Computed values

| Crystal | Case | Functional | Remark | Fermi contact term for ¹¹⁵In [MHz] | A_min(¹¹⁵In) (hyperfine principal value of smallest magnitude) [MHz] | Principal hyperfine parameter Aii of ¹¹⁵In (second largest in magnitude) [MHz] | Principal ¹¹⁵In hyperfine coupling constant of greatest magnitude [MHz] |
|---|---|---|---|---|---|---|---|
| amorphous In-Zn-O with In:Zn = 2:1 | In atom (neighbours O at 2.01, 2.06 and 2.08 Å; nearest metal In at 2.99 Å; 2.94 Å from the defect) with the most spin in its sphere at an O vacancy holding one H (charge 0; as H on metal; the missing O was bonded to 3 In; nearest metals In at 2.1 Å, In at 2.2 Å, In at 2.8 Å, In at 2.9 Å and In at 3.5 Å) | r2SCAN | not checked against measurements; a learned potential made the glass; the structure isn't a minimum in HSE06; this method's Ga and In couplings were 30 to 70% too small in two measured radicals; the isotropic part lacks core polarization; this form is never the stable one in HSE06 | 1831 | 1753 | 1757 | 1983 |
| amorphous InGaZnO4 of low density (5.24 g/cm³) | In atom (neighbours O at 2.07, 2.08 and 2.15 Å; nearest metal Ga at 2.93 Å; 1.99 Å from the defect) with the most spin in its sphere at an O vacancy with one H 2.5 Å away (charge 0; as H on metal; the missing O was bonded to 1 In, 1 Ga and 1 Zn; the metals nearest to the vacant site are In at 2.0 Å, Zn at 2.2 Å, In at 2.6 Å, Ga at 3.1 Å and Zn at 3.1 Å) | HSE06 on r2SCAN geometries | not checked against measurements; a learned potential made the glass; this method's Ga and In couplings were 30 to 70% too small in two measured radicals; the isotropic part lacks core polarization; this form is never the stable one in HSE06 | 4288 | 4162 | 4164 | 4537 |
| amorphous In-Ga-O with In:Ga = 1:2 | In atom (neighbours O at 2.19, 2.21, 2.22, 2.24, 2.26 and 2.45 Å; nearest metal Ga at 3.10 Å; 7.64 Å from the defect) at an O vacancy holding one H (charge 0; as H on metal; the missing O was bonded to 4 In; nearest metals In at 2.0 Å, In at 2.3 Å, In at 2.4 Å, Ga at 3.4 Å and Ga at 3.6 Å) | LAK on r2SCAN geometries | not checked against measurements; a learned potential made the glass; it may ionize in a larger cell; the isotropic part lacks core polarization; this form is never the stable one in HSE06 | 234 | 233 | 234 | 235 |
| amorphous 3:1:1 indium-gallium-zinc oxide | In atom (neighbours O at 2.09, 2.11, 2.15 and 2.21 Å; nearest metal In at 3.15 Å; 2.01 Å from the defect) with the most spin in its sphere at an O vacancy with one H 3.0 Å away (charge 0; as H on metal; the missing O was bonded to 2 In, 1 Ga and 1 Zn; the metals nearest to the vacant site are In at 2.0 Å, In at 2.1 Å, In at 2.5 Å, Zn at 2.6 Å and Ga at 3.2 Å) | HSE06 on r2SCAN geometries | not checked against measurements; a learned potential made the glass; this method's Ga and In couplings were 30 to 70% too small in two measured radicals; the isotropic part lacks core polarization; this form is never the stable one in HSE06 | 2507 | 2433 | 2436 | 2652 |